r2SCAN run on spinel MnSc2Se4(111) surface, top layer a half-occupied layer of Sc, then Mn finished: surface relaxation Δz of the outer Sc atoms (relative to the slab center, outward positive) = -0.55 Å
r2SCAN+rVV10 run on GeS(101) surface [No. 129], top layer S, then Ge finished: surface relaxation Δz of the outer S atoms (relative to the slab center, outward positive) = 0.26 Å
r2SCAN+U run on cesium vanadium fluoride CsVF4 [No. 13], (010)-oriented surface, top layer Cs, then Cs and 4 F finished: surface relaxation Δz of the outer Cs atoms (relative to the slab center, outward positive) = -0.43 Å
r2SCAN run on BaSr5O6 [C2/m], (131) surface, ending in BaSr5O6 over BaSr5O6 finished: surface relaxation Δz of the outer O atoms (relative to the slab center, outward positive) = -0.10 Å, surface relaxation Δz of the outer Sr atoms (relative to the slab center, outward positive) = -0.06 Å, surface relaxation Δz of the outer Ba atoms (relative to the slab center, outward positive) = 0.16 Å
r2SCAN run on gadolinium tin oxide GdSnO [No. 129], (100)-oriented surface, top layer a half-occupied layer of GdSnO, then GdSnO finished: surface relaxation Δz of the outer O atoms (relative to the slab center, outward positive) = -0.06 Å, surface relaxation Δz of the outer Gd atoms (relative to the slab center, outward positive) = -0.21 Å, surface relaxation Δz of the outer Sn atoms (relative to the slab center, outward positive) = -0.46 Å
r2SCAN run on monoclinic WO3(10-2) surface [No. 14], top layer W, then O finished: surface relaxation Δz of the outer W atoms (relative to the slab center, outward positive) = -1.01 Å
r2SCAN+rVV10 run on GeSiTe3(0001) surface [No. 162], top layer 3 Te, then Si finished: surface relaxation Δz of the outer Te atoms (relative to the slab center, outward positive) = -0.01 Å
r2SCAN run on LiCaSb [Pnma], (001) surface, ending in Ca over Sb finished: surface relaxation Δz of the outer Ca atoms (relative to the slab center, outward positive) = -0.29 Å